| crystal | space group | system | method | remark | isotropic ³³S hyperfine constant [MHz] | uniaxial hyperfine constant (A∥ − a)/2 of sulfur-33 [MHz] |
|---|---|---|---|---|---|---|
| monoclinic hafnia | - | S atom occupying an O lattice site complexed with a Sn atom occupying a Hf lattice site (S_O–Sn_Hf), charge +1, spin 1/2, on the O site with 3 Hf at a mean 2.08 Å, about C1 symmetry, nucleus: S with 1 Sn at 2.33 Å, 2 O at 2.37 to 2.61 Å and 3 Hf at 2.48 to 2.88 Å, part of the defect and with the most spin | r2SCAN on HSE06 geometries | this charge is never the stable one; the isotropic part lacks core polarization | 47.9 | 49.0 |
| quartz (silicon dioxide) | P3₂21 | N atom occupying an O lattice site complexed with a S atom occupying an O lattice site (N_O–S_O), charge 0, spin 1/2, about C1 symmetry, nucleus: S with 2 Si at 2.09 Å, part of the defect, 2.78 Å from the atom with the most spin | r2SCAN on HSE06 geometries | the isotropic part lacks core polarization | 37.5 | 18.9 |
| c-silicon | - | substitutional S dopant (S_Si), charge +1, spin 1/2, about Td symmetry, nucleus: S with 4 Si at 2.44 Å, part of the defect, 2.44 Å from the atom with the most spin | r2SCAN on HSE06 geometries | the isotropic part lacks core polarization | 310 | 0.00 |
| cubic diamond (carbon) | - | substitutional S dopant complexed with the H interstitial (S_C–Hᵢ), charge 0, spin 1/2, about Cs symmetry, nucleus: S with 1 H at 1.28 Å and 4 C at 1.71 to 1.78 Å, part of the defect and with the most spin | PBEsol on HSE06 geometries | the isotropic part lacks core polarization | 73.3 | 21.3 |